Computed values

Formula  Space group  Case  Theory  Calculated band gap [eV]
MgZn5O6  P-3m1  under uniaxial strain of +0.5% in the [0001] direction  HSE06  3.10
PbMg3SeTe3  P3m1  -  GGA-PBEsol  1.43